Calculated properties

amorphous SiOCN containing 11 atomic percent hydrogen (modeled as Si40O40N18C10H14), reaction Si-O + H2S → Si-SH + H-O of one molecule with one Si-O bond, at one 1.66 Å bond picked as typical, with the attacked Si bonded to 2 O, 1 N and 1 C, and the leaving O to 2 Si at an angle of 120° to the bond by PBE0-D3(BJ) on r2SCAN+rVV10 geometries (remark: the glass is a bond-switching model) => computed band gap at Γ of the host cell before the molecule is added 6.04 eV, computed Eg(Γ) of the cell in the reactant complex 6.08 eV
amorphous GeS2, reaction Ge-S + HBr → Ge-Br + H-S of one molecule with one Ge-S bond, at one 2.21 Å bond picked as typical, with the attacked Ge bonded to 4 S, and the leaving S to 2 Ge at an angle of 98° to the bond by PBE0-D3(BJ) on r2SCAN+rVV10 geometries (remark: a learned potential made the glass) => computed band gap at Γ of the host cell before the molecule is added 2.79 eV, computed Eg(Γ) of the cell in the reactant complex 2.72 eV, computed band gap Eg of the simulation cell (Γ point, product) 2.69 eV
amorphous organosilicate dielectric (SiCOH) containing one -CH3 group per silicon atom (simulated as Si22C22O33H66), reaction Si-CH3 + H2S → Si-SH + CH4 of one molecule with one Si-CH3 bond, at one 1.85 Å bond picked for a low product, with the attacked Si bonded to 2 O and 2 C, and the leaving C to 3 H and 1 Si at angles of 111°, 111° and 112° to the bond by PBE0-D3(BJ) on r2SCAN+rVV10 geometries (remark: the glass is a bond-switching model) => computed band gap at Γ of the host cell before the molecule is added 7.66 eV, computed Eg(Γ) of the cell in the reactant complex 6.78 eV, computed Eg (Γ point, TS) 5.86 eV, computed band gap Eg of the simulation cell (Γ point, product) 6.97 eV
amorphous Y2O3, reaction Y-O + HBr → Y-Br + H-O of one molecule with one Y-O bond, at one 2.45 Å bond picked as typical, with the attacked Y bonded to 7 O, and the leaving O to 4 Y at angles of 88°, 91° and 141° to the bond by PBE0-D3(BJ) on r2SCAN+rVV10 geometries (remark: a learned potential made the glass; the molecule falls apart with no barrier; the attacked bond doesn't fully break) => computed band gap Eg of the simulation cell (Γ point, product) 5.82 eV